PbFe2SnO6 (P4/mmm) by SevenNet-0 (machine-learned potential) => average volume per atom 11.9 A^3/atom
rhombohedral ordered Al1.5Ga0.5Se3 (R3, #146) by MACE-MPA-0+D3(BJ) (machine-learned potential) (remark: without LO-TO splitting) => top zone-centre optical mode 313 1/cm
MoPtNiAl3 (Amm2), +1.2% uniaxial strain along [100] by DFT (PBEsol) => DOS within ~0.2 eV of EF 0.636 states/eV per atom, strain energy per atom 0.381 meV atom⁻¹, σ (uniaxial, tension positive) 1.181 GPa
NbZrO4 (P-4m2), -0.5% biaxial strain in the (110) plane by LAK => DOS within ~0.2 eV of EF 0.658 states/eV per atom
hexagonal TiMoN2 (P-6m2, #187), on the lattice of ZrMoN2 by DFT (PBEsol) => DOS within ~0.2 eV of EF 0.512 states/eV per atom, ⟨vF⟩ 3.694 10⁵ m/s
tetragonal ordered Mg0.5Zn0.5O (P4/mmm, #123), -4.5% uniaxial strain along [100] by rigid-ion Morse (force field) => average volume per atom 9.1 A^3/atom
In3GaTe4, sheet by hybrid DFT (HSE06) => calculated Eg 1.91 eV
MoVS2Se2 (P-6m2) by DFT-LDA (remark: doubtful: it includes the strain energy of another functional's geometry) => enthalpy of formation -0.88 eV per atom
monoclinic Zn2GeSiN4 (P2_1, #4), +1% biaxial strain in the (001) plane by DFT (PBE) => strain energy per atom 2.484 meV atom⁻¹, mean in-plane stress (negative in compression) 3.507 GPa
cubic Y4Sb2Se3 (P-43m, #215) by DFT-LDA => average volume per atom 33.5 A^3/atom
monoclinic BiSbS3 (Cm, #8), on the lattice of BiSbSe3 by r2SCAN+D3(BJ) => calculated direct gap Eg,dir 0.945 eV
orthorhombic In2Al2PBi3 (Pmm2, #25) by PET-MAD-S 1.6 (machine-learned potential) => compression modulus 45 GPa